Simulation summary

In₃Sc₃Y₂N₈ (P4̄m2, #115), neutral yttrium-on-indium antisite (site 1 of 3), vs. pure elements, 32 atoms/cell by LDA (remark: doubtful: it includes the strain energy of another functional's geometry) => E_f -4.59 eV
SnGe₆Se₃Te₄ (Cm, #8), neutral missing germanium atom (site 4 of 6), vs. pure elements, 42 atoms/cell by vdW-DF-cx (remark: doubtful: it includes the strain energy of another functional's geometry) => E_f 1.07 eV
TiTa₂Si₃C₆ (P3m1, #156), neutral missing silicon atom (site 1 of 3), vs. pure elements, 36 atoms/cell by HSE06 (remark: doubtful: it includes the strain energy of another functional's geometry) => E_f 6.53 eV
Al₃GaCu₄Y₂ (P4̄m2, #115), neutral aluminum-on-yttrium antisite, vs. pure elements, 30 atoms/cell by r2SCAN => E_f 3.10 eV
Hf2CN (R3m), neutral Hf vacancy (next to 1 C and 3 N), 28-atom cell, from the pure elements by vdW-DF3-opt1 (remark: doubtful: it includes the strain energy of another functional's geometry) => E_f 4.28 eV
In4Sn5 (I4/mmm), neutral In vacancy, 27-atom cell, In-rich by PBEsol => E_f 0.47 eV
In₂AuBaGe (I4mm, #107), neutral indium-on-gold antisite, vs. pure elements, 25 atoms/cell by HSE06 (remark: doubtful: it includes the strain energy of another functional's geometry) => E_f 0.90 eV
Mo₂TiWS₈ (Pmm2, #25), neutral molybdenum self-interstitial, vs. pure elements, 24 atoms/cell by PET-OMat-S (machine-learned potential) (remark: doubtful: it includes the strain energy of another functional's geometry) => E_f 0.14 eV